Crystal	Symmetry	Case	Method	Mixing energy [meV/atom]	Interaction parameter [eV per shared site]	Density [g/cm³]	Volume above Vegard's law [%]
CuGa$_{0.75}$B$_{0.25}$Se$_2$	I-42d, No. 122	randomly mixed alloy	DFT-r2SCAN	17.8	0.381	5.60	0.0